| formula | space group | case | method | remark | result |
|---|---|---|---|---|---|
| Al1 Mg1 Rh2 | #123 | Cd at the Mg position, site fraction 1/8 | r2SCAN | - | substitution energy 0.84 eV |
| C1 Hf2 N1 | #160 | B at the C position, site fraction 1/7 | r2SCAN | - | density of states within about 0.4 eV of the Fermi level 0.311 states/eV per atom |
| wolframite-type GaTaO4 | P2/c | (001) surface, 5.0 Å film | LDA | - | electron affinity 4.41 eV |
| Al2 Ge2 O7 | #11 | Sb at the Ge position (site 1 of 2), site fraction 1/8 | mTASK | - | theoretical widest gap near the Fermi level 2.529 eV; theoretical gap between filled and empty levels 1.376 eV |
| sulphotsumoite (Bi3Te2S) | - | W at the Bi position (next to 3 S), 16.7% W substitution | PBEsol | doubtful: the moment doesn't fit the electron count, so bands are partly filled on this k-mesh | net spin moment of the cell 1.269 μB; largest spin moment on one atom 1.546 μB |
| Hf2 O1 | #58 | - | MACE-MPA-0 (machine-learned potential) | - | shear modulus (Hill average) 85.84 GPa; Young's modulus (Hill average) 226.2 GPa; Poisson's ratio (Hill average) 0.318; longitudinal speed of sound in a polycrystal 4.867 km/s; transverse speed of sound in a polycrystal 2.516 km/s; elastic Debye temperature 338.4 K |
| Ba2Au4Zn3Ga | P-4m2 | neutral Au vacancy (site 1 of 3), 30-atom cell, from the pure elements | HSE06 | doubtful: it includes the strain energy of another functional's geometry | formation energy 0.93 eV |
| Ir1 Sn1 | #164 | Mo at the Sn position, site fraction 1/18 | PBEsol | - | density of states within about 0.4 eV of the Fermi level 0.438 states/eV per atom |
| Bi1 Ni12 Sn3 | #123 | Zn at the Ni position (site 3 of 5), 8.33% Zn substitution | r2SCAN+rVV10 | - | density of states within about 0.4 eV of the Fermi level 0.668 states/eV per atom |
| N1 Ta1 W1 | #156 | neutral native N interstitial, supercell size: 27 atoms, reference: pure elements | PET-MAD-S 1.6 (machine-learned potential) | - | formation energy -1.54 eV |
| Fe1 Ni1 Rh4 S8 | #216 | - | r2SCAN | - | volume 16.0 Å³ per atom |
| MgPtIn4 | I4/mcm | Ni substituting for Pt, 1 in 4 | r2SCAN | - | lattice constant a 6.904 Å; lattice constant c 11.03 Å; mean distance from the doped site to its 10 nearest neighbours 2.810 Å; change in volume per atom -1.026 % |
| In1 La1 Ni2 | #166 | - | BLYP | - | density of states within about 0.2 eV of the Fermi level 0.785 states/eV per atom; mean Fermi velocity 3.788 10⁵ m/s |
| La2 Ni4 P3 | #119 | neutral P vacancy (6-fold site), supercell size: 36 atoms, reference: pure elements | r2SCAN+SOC | doubtful: it includes the strain energy of another functional's geometry | formation energy 3.46 eV |
| Pd1 S4 Zr2 | #141 | B at the S position, site fraction 1/16 | PBEsol | - | substitution energy 4.39 eV |
| Au3 Ge1 La1 | #1 | Sb at the Ge position, site fraction 1/7 | BLYP | - | density of states within about 0.4 eV of the Fermi level 0.451 states/eV per atom |